compound & symmetry & system & measured & theory & remark & result \\
\hline
TaW3S4Se4 & Imm2 & -2.4% biaxial strain in the (010) plane & - & optB88-vdW & - & DOS near E_F (about ±0.4 eV) 0.325 states/eV per atom \\
Ca₇In₃O₂ (calcium indium oxide) & Cmmm, no. 65 & - & - & SCAN+rVV10 & - & DOS near E_F (about ±0.4 eV) 0.308 states/eV per atom \\
Zr₄Cu₄Si₃Ge & Pm, no. 6 & - & - & DFT (PBEsol) & - & DOS near E_F (about ±0.4 eV) 0.445 states/eV per atom \\
BaSrMg5Hg5 & Pmmm & on the lattice of BaSrMg5Ag5 & - & DFT (PBEsol) & - & DOS near E_F (about ±0.4 eV) 0.481 states/eV per atom \\
NpNi₂Ge₂ (neptunium nickel germanide) & I4/mmm, no. 139 & - & - & DFT-LDA & - & DOS near E_F (about ±0.4 eV) 1.896 states/eV per atom; maximum local spin moment 3.481 μB \\
intermetallic Mg₂Pt₉Ru & P4/mmm, no. 123 & - & - & HISS & - & DOS near E_F (about ±0.4 eV) 0.531 states/eV per atom \\
B2 MnRh & - & spins 120° spiral & MnRh (tetragonal CuAu (L1_0) type, P4/mmm): ordered moment 2.3 μB (for Mn, 77 K, neutron diffraction) & hybrid DFT (HSE06) & - & DOS near E_F (about ±0.4 eV) 0.509 states/eV per atom; maximum local spin moment 4.121 μB; energy relative to the ferromagnetically initialized state -34.44 meV per Mn atom \\
intermetallic Ta₂NbWCo₈ & P4̄m2, no. 115 & - & - & DFT (PBEsol) & - & DOS near E_F (about ±0.4 eV) 1.517 states/eV per atom \\
Sc₃SnO₂ (scandium tin oxide) & P6₃/mmc, no. 194 & on the lattice of Sc3SnN2 & - & DFT (r2SCAN) & - & DOS near E_F (about ±0.4 eV) 0.477 states/eV per atom; shear modulus (VRH average) 74.91 GPa; Hill Young's modulus E_H 185.7 GPa; stiffness matrix element C11 214.6 GPa; stiffness matrix element C12 59.38 GPa; stiffness matrix element C13 78.90 GPa \\
intermetallic MnAl₁₂ & Im3̄, no. 204 & - & - & DFT (r2SCAN) & - & DOS near E_F (about ±0.4 eV) 0.266 states/eV per atom \\
In₃AsSb₂ & P3̄m1, no. 164 & P3m1 order with 17% unlike pairs & - & DFT-LDA & doubtful: a label or description may not fit the structure that was computed & DOS near E_F (about ±0.4 eV) 0.552 states/eV per atom \\
CuSn4 & P3121 & - & - & r²SCAN+rVV10 & - & DOS near E_F (about ±0.4 eV) 0.438 states/eV per atom \\
intermetallic Ca₈Pd₅AuZn₂ & Fmm2, no. 42 & Fmm2 order with 33% unlike pairs & - & mBEEF & - & DOS near E_F (about ±0.4 eV) 0.422 states/eV per atom \\
VTi2Si3C6 & P3m1 & - & - & r²SCAN+rVV10 & - & DOS near E_F (about ±0.4 eV) 0.276 states/eV per atom \\
intermetallic TaNb₁₀ & C2/m, no. 12 & at 15 GPa & - & AM05 & - & DOS near E_F (about ±0.4 eV) 1.304 states/eV per atom \\
In₆O₃N₂ & C2/m, no. 12 & - & - & hybrid DFT (HSE06) & - & DOS near E_F (about ±0.4 eV) 0.176 states/eV per atom \\
Ba₂PbScTi₂O₉ & P3̄m1, no. 164 & - & - & DFT-LDA & - & DOS near E_F (about ±0.4 eV) 0.555 states/eV per atom \\
intermetallic CoPt₄Ni₈ & C2/m, no. 12 & - & - & DFT (PBEsol) & - & DOS near E_F (about ±0.4 eV) 1.432 states/eV per atom; spin polarization ratio near the Fermi energy -49.51 %; maximum local spin moment 1.802 μB \\
BaScP₂O₈ & P3̄m1, no. 164 & - & - & GAM & - & DOS near E_F (about ±0.4 eV) 0.719 states/eV per atom \\
intermetallic PdNi₆Ag₂In₃ & P3m1, no. 156 & on the lattice of PdNi6Cu2In3 & - & DFT (PBEsol) & - & DOS near E_F (about ±0.4 eV) 0.760 states/eV per atom \\
Sc8C2N2Se3S & C2/m & -3% biaxial strain in the (001) plane & - & DFT (PBEsol) & - & DOS near E_F (about ±0.4 eV) 0.259 states/eV per atom; strain energy per atom 25.97 meV/atom; mean biaxial stress (tension positive) -9.377 GPa \\
ordered Ge₁.₂₅Si₁.₇₅C & Pm, no. 6 & - & - & TM & - & DOS near E_F (about ±0.4 eV) 0.082 states/eV per atom \\
Zr4Ti4CdAg3 & I4mm & - & - & r²SCAN+SOC & - & DOS near E_F (about ±0.4 eV) 0.825 states/eV per atom \\
AgIn8Bi2 & C2/m & -3.6% biaxial strain in the (100) plane & - & DFT (PBEsol) & - & DOS near E_F (about ±0.4 eV) 0.464 states/eV per atom; mean biaxial stress (tension positive) -0.301 GPa \\
intermetallic VMoCu₁₄ & Imm2, no. 44 & - & - & DFT (r2SCAN) & - & DOS near E_F (about ±0.4 eV) 0.532 states/eV per atom; spin polarization ratio near the Fermi energy 9.64 %; maximum local spin moment 2.014 μB \\
Ba₂CoAuN₂ (barium cobalt gold nitride) & Pmmm, no. 47 & - & - & DFT-LDA & - & DOS near E_F (about ±0.4 eV) 0.524 states/eV per atom; maximum local spin moment 0.431 μB \\
intermetallic Nb₃Ru₆AlAg₂ & Immm, no. 71 & - & - & DFT (PBEsol) & doubtful: the average over energy may be far from the value at the Fermi level itself, and can even change the other way & DOS near E_F (about ±0.4 eV) 0.851 states/eV per atom \\
intermetallic Al₆Pd₅Ni & Immm, no. 71 & on the lattice of Fe6Pd5Ni & - & DFT (PBEsol) & - & DOS near E_F (about ±0.4 eV) 0.364 states/eV per atom \\
Pd5AuAgIn5 & Cm & +1% biaxial strain in the (100) plane, other dimensions held & - & DFT (r2SCAN) & - & DOS near E_F (about ±0.4 eV) 0.375 states/eV per atom; strain energy per atom 2.999 meV/atom; mean biaxial stress (tension positive) 2.261 GPa \\
intermetallic Ta₄TiV₃Fe₄ & P2/m, no. 10 & - & - & DFT (PBEsol) & - & DOS near E_F (about ±0.4 eV) 1.143 states/eV per atom; shear modulus (VRH average) 86.46 GPa; Hill Young's modulus E_H 231.2 GPa; Hill-averaged Poisson ratio 0.337; longitudinal sound speed in the polycrystalline material 5.497 km/s; v_t (polycrystal) 2.723 km/s \\
Y₃IrCuNiAl₃ & P6̄2c, no. 190 & - & - & DFT-LDA & - & DOS near E_F (about ±0.4 eV) 0.802 states/eV per atom \\
NbW₃SSe₇ & P3m1, no. 156 & at 1.5 GPa & - & optB88-vdW & - & DOS near E_F (about ±0.4 eV) 0.228 states/eV per atom \\